Simulation summary

Al(CH₃CH(CH₂)CH₃)2(2,4-pentanedionate) adsorbed on a (111)-oriented Al₃Sc substrate with a mixed Al/Sc terminating layer, acac: acetylacetonate; optB88-vdW//rev-vdW-DF2 (remark: the same calculation in rev-vdW-DF2 missed its lab check on binding energies); harmonic free energy of adsorption at 10 Pa (200 °C) -0.13 eV; harmonic free energy of adsorption at 10 Pa (300 °C) 0.21 eV; harmonic free energy of adsorption at 10 Pa (400 °C) 0.55 eV
pseudomorphically strained Fe thin film on an adsorbate-free ZrN(100) substrate; rev-vdW-DF2 (remark: the same calculation in r2SCAN+rVV10 missed its lab check on wetting); energy per atom to add monolayer 1 from the unstrained bulk metal (negative if it wets) 1.44 eV; energy per atom to add monolayer 2 from the unstrained bulk metal -0.46 eV; energy per atom to add monolayer 3 from the unstrained bulk metal 0.33 eV; change in surface energy from the first monolayer, against the bulk metal 2.20 J/m²; binding energy per atom of the first monolayer against free atoms (positive if bound) 3.59 eV
HfZrO4 (Pc), Mn on Hf's site, net spin 4 μB at charge -1 and 5 μB at charge -2; DD-r2SCAN (remark: such values missed their lab check); relaxation energy (charge -1, from the geometry of charge -2) 1.41 eV; Huang Rhys factor (charge -1, from the geometry of charge -2) 32; effective phonon energy (charge -1, along the -1/-2 configuration coordinate) 39 meV; relaxation energy (charge -2, from the geometry of charge -1) 1.57 eV; Huang Rhys factor (charge -2, from the geometry of charge -1) 40; effective phonon energy (charge -2, along the -1/-2 configuration coordinate) 35 meV
wurtzite AlN with Be on 4.17% of the cation sites and Sn on 4.17% of the cation sites, stress-free, one quasi-random Al44Be2Sn2N48 cell; HSE; longitudinal sound speed along c at open circuit 10.68 km/s
a-Al₂O₃, reaction Al-O + HBr → Al-Br + H-O of one molecule with one Al-O bond, for one representative 1.74 Å Al–O bond, attacked Al coordinated by 4 O, leaving O by 3 Al, at 114° and 116° to the breaking bond; r2SCAN on r2SCAN+rVV10 geometries (remark: the same calculation in r2SCAN+rVV10 missed its lab check on reaction energies; a learned potential made the glass; other bonds change too; the search is unsure in glasses with a metal; the attacked bond doesn't fully break); reaction energy (from the free gas and the empty glass, negative if favourable) 1.54 eV
reaction Si3H8* → SiH3SiH2SiH2* + H* on Si-terminated ZrSi2(021) (axes c < a < b); rev-vdW-DF2; Si-H distance in the transition state (breaking bond) 1.83 Å; magnitude of the transition state's imaginary frequency (rigid slab) 483 cm-1; net Bader charge on the adsorbate in the transition state -0.47 e; zero-point correction to the forward barrier -0.09 eV
hydrogenated amorphous silicon carbonitride (SiCN:H) with 39% H (modelled as Si36N22C28H54), reaction Si-N + H2 → Si-H + H-N of one molecule with one Si-N bond, at one 1.73 Å bond picked as typical, with the attacked Si bonded to 2 N and 2 C, and the leaving N to 1 H and 2 Si at angles of 121° and 123° to the bond, with the molecule beside it, before it reacts; r2SCAN+rVV10 (remark: the glass is a bond-switching model); Bader charge of the attacked Si 2.97 e; Bader charge of the leaving N -1.98 e; Bader charge of the molecule's attacking H -0.01 e; Bader charge of the transferred H 0.01 e
monoclinic HfO2 (P21/c), interstitial N, net spin 1 μB at charge 0 and 0 μB at charge -1; r²SCAN (remark: such energies were too low in their lab check); vertical emission energy if radiative (electron capture at charge 0) 1.07 eV; vertical photoionization energy (electron release from charge -1) 4.10 eV
cubic Mo (Im3̄m, No. 229), off-center H on the Mo site; r2SCAN + defect scattering theory; residual resistivity in the dilute limit 5.68 μΩ cm per at.%
atomic Cl adsorbed on Si-terminated tetragonal MoSi2(112) precovered with 3.2 CH per nm², slab area 1.24 × 10⁻¹⁴ cm² per cell; RPBE//rev-vdW-DF2 (remark: the same calculation in rev-vdW-DF2 missed its lab check on clean surfaces); adsorption energy (negative if bound) -3.63 eV; change in adsorption energy from the clean surface (positive if weaker) -0.18 eV
clean Ru(0001), reaction C4H10N* + H2O → BuNH2 + OH* at a full inhibitor layer of butylamine (bound by BuNH2 → C4H10N* + ½ H2; 2.5 per nm²), 1.57 nm² of surface per supercell; r2SCAN+rVV10; H-C distance at the transition state (a bond that the reaction forms) 1.50 Å; O-H distance at the transition state (a bond that the reaction breaks) 1.15 Å; C-Ru distance at the transition state (a bond that the reaction breaks) 2.40 Å; N-Ru distance at the transition state (a bond that the reaction breaks) 2.21 Å; lower bound on the transition state's imaginary frequency 943 cm-1; zero-point correction to the transition-state energy (relative to the separated reactants) -0.03 eV
bare Cu(111), O atom (bonded to H and O, and to Cu of the surface) of intact adsorbed H2O2, coverage 1.14 per nm²; r2SCAN+rVV10 (remark: at best metastable, as a reacted form is lower); bond length O-H 0.97 Å; bond length O-O 1.46 Å; bond length O-Cu (to the surface) 2.17 Å; height above the adsorbate-free surface's top heavy atom 2.2 Å
unsupported (1̄11) nanosheet comprising 5 cationic layers of m-ZrO₂ (P21/c), 44 Å² surface cell, 1 HF added to each of the top and bottom faces; one-shot HSE06 on r2SCAN+rVV10 orbitals and geometries (remark: this method missed its lab check; sensitive to the arrangement of H; the k-mesh can miss a band edge); ionisation energy (from the bulk band edge, mean of both faces) 7.48 eV
gaseous MnCl(CO)3⁻, doublet, anion of: tricarbonylchloromanganese; ωB97X-D3(BJ); highest Hirshfeld spin population on one carbonyl ligand 0.04
reaction Cr(OH)(g) + e⁻ → Cr(g) + OH⁺(g) + 2e⁻; B2GP-PLYP-D3(BJ)//ωB97X-D3(BJ) (remark: not checked against measurements); thermochemical threshold energy at 0 K 16.47 eV
gadolinium-doped GaN, hexagonal BN-like polymorph with planarity enforced, 16.7% cation-site doping, epitaxial constraint: wurtzite-phase (0001), biaxial strain 0%, single quasirandom configuration, Ga₄₀Gd₈N₄₈; r2SCAN+rVV10 (remark: not checked against measurements); energy relative to the wurtzite film 459.3 meV per formula unit
O₂(a) → 2 O(a) over Rh(111) predosed with O to 6.0 atoms/nm², slab area 1.01 × 10⁻¹⁴ cm² per cell; RPBE//rev-vdW-DF2 (remark: not checked against measurements); reaction energy (each species adsorbed separately) -1.77 eV
second transition state of F⁻ attack on the SiO₂ model cluster Si(OH)₃-OSiH₃ in aqueous solution (Si–O cleavage pathway), 4 further explicit waters, etchant at 1 mol/L, associative path; at this point: Si-O breaks; B3LYP-D4/C-PCM; Si-O distance (bond to the leaving group) 2.378 Å; magnitude of the imaginary frequency 98 cm-1
phosphorus-doped oxide (PSG) with 1 P per 8 Si (Si₃₂P₄O₇₄ cell), reaction Si-O + HCl → Si-Cl + H-O of one molecule with one Si-O bond, breaking one 1.63 Å bond, chosen for its low saddle-point energy, between an attacked Si with 4 O ligands and a leaving O linking 2 Si at an angle of 137°; PBE0-D3(BJ) on r2SCAN+rVV10 geometries (remark: barely checked against measurements; the glass is a bond-switching model; probably about 0.2 eV too low, to judge by coupled cluster on molecules; the highest of 2 saddles); transition-state energy (relative to the free gas and the empty glass) 0.68 eV; activation barrier (from the molecule's lowest state beside the bond) 1.10 eV
4H-SiC (P6₃mc, No. 186), carbon vacancy (VC), k-type C site, M = 1 μB (q = +1), M = 0 μB (q = 0), metastable structure at q = 0; r²SCAN (remark: a lower electronic state was found; such barriers missed their lab check, and real ones can be far lower); classical capture barrier from the configuration-coordinate curves (electron capture at charge +1) 0.18 eV; Marcus capture barrier (electron capture at charge +1) 0.10 eV; Marcus capture barrier (hole capture at charge 0) 0.25 eV
neutral Al atom interacting with a neutral Cd atom in vacuum, most stable electronic state found; scalar-relativistic r2SCAN; highest occupied orbital energy (0.5 Å apart) -6.22 eV; highest occupied orbital energy (0.6 Å apart) -6.07 eV; highest occupied orbital energy (0.7 Å apart) -6.46 eV; highest occupied orbital energy (0.8 Å apart) -5.49 eV; highest occupied orbital energy (0.9 Å apart) -5.68 eV; highest occupied orbital energy (1 Å apart) -5.65 eV
polar orthorhombic (Pca21) HfO2 with Nb on 6.25% of the cation sites and N on 3.12% of the anion sites, stress-free, one quasi-random Hf30Nb2O62N2 cell, uniform polarization reversal with oxygen crossing the cation planes, through Pbcm; GGA-PBEsol (remark: the same calculation in r2SCAN+rVV10 missed its lab check; real films switch at far lower fields); intrinsic coercive field from the path's steepest slope (forward) 17.7 MV/cm; intrinsic coercive field from the path's steepest slope (backward) 17.7 MV/cm
diamond cubic Si (Fd3̄m, No. 227), yttrium interstitial defect (Yᵢ), N↑ − N↓ equivalent to 1 μB at q = +2 and 2 μB at q = +1; r²SCAN (remark: the spin is unsure; such values missed their lab check); emission width at 0 K (electron capture at charge +2) 0.08 eV; emission width at 0 K (hole capture at charge +1) 0.09 eV
zincite (ZnO), gallium–vacancy defect pair (GaZn–VZn), charge 0, spin 1/2, about C1 symmetry, nucleus: Zn with 4 O at 1.93 to 2.00 Å, 2.0 Å from the atom with the most spin; r2SCAN on HSE06 geometries (remark: the isotropic part lacks core polarization); isotropic ⁶⁷Zn hyperfine coupling a -18.6 MHz; axial ⁶⁷Zn hyperfine coupling b (A∥ = a + 2b) -2.07 MHz